{"compound": "a single Co adatom on Ir(111) under 1.5% of biaxial compression", "method": "r2SCAN+rVV10", "nearest-neighbour distance to Ir at the saddle point for the most facile hop [Å]": 2.39, "saddle-point height over the outermost atom of the clean surface, lowest-energy hopping path [Å]": 1.97, "q_Bader at the saddle point of the easiest hop [e]": 0.50, "abs(m_s) of the adatom from Hirshfeld partitioning, saddle point of the lowest-barrier hop [μB]": 2.24}